Simulation summary

We ran r2SCAN+rVV10 on the (10-12) facet of AgInC2O6 in P63/m, hexagonal and found that its surface energy σ is 0.67 J/m2.